Simulation summary

Crystal	Functional	Remark	Reaction energy for dissociation at 0 K [eV]
gas-phase reaction MoHCl$_3$⁻ → MoHCl$_2$⁻ + Cl	ωB97M-V//ωB97X-D3(BJ)	not checked against measurements	3.93